Calculated properties

GGA-PBEsol gives adsorbed atomic I on the (0001) surface of Ru [P63/mmc] (unreconstructed, with the B step (close-packed, with a triangular microfacet), on the vicinal (01-19) surface with terraces 10.5 Å wide on average, between A and B steps in turn, one I per 8.1 Å of step, with I at the step, in an hcp hollow, bonded to 1 Ru of the step's edge and 2 Ru of the terrace) (remark: not checked against measurements; on a coarse k-mesh; may be a saddle) an energy above its best site at the step of 0.27 eV.

r²SCAN predicts that AlNi [Pm-3m, no. 221] (stretched along [210], otherwise unconstrained) has a transverse strain (along [001], at 1% tensile strain) of -0.6 %, a transverse strain (along [001], at 2.5% tensile strain) of -1.3 %, a transverse strain (along [001], at 5% tensile strain) of -2.4 %, a transverse strain (along [001], at 7.5% tensile strain) of -3.5 %, a transverse strain (along [001], at 10% tensile strain) of -4.6 % and a transverse strain (along [001], at 12.5% tensile strain) of -5.6 %.

r2SCAN with a full core hole gives an O atom (neighbours Ga at 1.91 Å (which has 5 O), In at 2.03 Å (5 O), In at 2.15 Å (7 O), In at 2.51 Å (6 O)) in low-density a-InGaZnO4 (ρ = 5.24 g/cm³) (quenched structure 2, no defects, broadening of 1 eV, energy axis shifted so the ZnO peak matches experiment) (remark: such values missed their lab check; a learned potential made the glass) an onset of the O K-edge absorption (where the cross-section reaches 0.25 Mb) of 531.37 eV, a centroid of the O K-edge absorption (over 528 to 548 eV) of 538.64 eV, a peak energy of the O K-edge absorption (1st of 4 peaks) of 534.3 eV, a peak energy of the O K-edge absorption (2nd of 4 peaks) of 536.4 eV, a peak energy of the O K-edge absorption (3rd of 4 peaks) of 540.6 eV and a peak energy of the O K-edge absorption (4th of 4 peaks) of 544.5 eV.

LAK on r2SCAN geometries gives an O atom (bonded to 2 Ga and 2 Zn at 1.91 to 2.10 Å) in amorphous Ga-Zn-O with Ga:Zn = 2:1 (pristine, quenched model 7) (remark: such values missed their lab check; a learned potential made the glass) a quadrupole coupling C_Q of ¹⁷O of 3.01 MHz.

RPBE on r2SCAN geometries predicts that vacancy-assisted vanadium migration in AlRh [Pm-3m, no. 221] (substituting for Al, as a complex with a vacant Al site) (remark: not checked against measurements; activation energies built on it missed their lab check) has a migration barrier (in all three dimensions) of 2.56 eV and a top of the highest hop in which the guest moves (above the lowest guest-vacancy pair) of 2.56 eV.

a mean-field microkinetic model on r2SCAN+rVV10//rev-vdW-DF2 (worse than guessing on published processes) predicts that thermal atomic layer deposition of ZrSi2 on Si-terminated ZrSi2(021) (cell setting c < a < b) using ZrCl4 followed by SiH3CH3 (doses: 10 Pa for 2 s then 100 Pa for 10 s, with 5 s purges) (remark: this model missed its lab check; saturation is unsure, as dense layers rebuild the surface; no growth of ZrSi2, with solid SiC favoured; that may be false, as this functional puts deposition too far uphill) has a net Si growth per cycle (200 °C) of 0.00 atoms/nm² and a net Zr growth per cycle (200 °C) of 0.00 atoms/nm².

r2SCAN+rVV10//rev-vdW-DF2 predicts that the reaction N2H4* → 2 NH2* on Ir(211) precovered with 1.6 (MeCp) per nm² (cell cross-section 1.82 nm^2) (remark: the same calculation in rev-vdW-DF2 missed its lab check on clean surfaces' barriers) has an activation barrier from the adsorbed reactant of 0.26 eV and a reverse activation barrier from the separately adsorbed products of 2.90 eV.

PBEsol on HSE06 geometries predicts that the Zn-Li pair (Zn_Ga–Li_i) in β-Ga2O3 (charge +1, spin 1/2, on the Ga site with 4 O at a mean 1.84 Å, about C1 symmetry, nucleus: Ga with 4 O at 1.82 to 1.89 Å, 3.24 Å from the atom with the most spin) (remark: the isotropic part lacks core polarization) has an isotropic ⁶⁹Ga hyperfine coupling a of -32.3 MHz and an axial ⁶⁹Ga hyperfine coupling b (A∥ = a + 2b) of -0.95 MHz.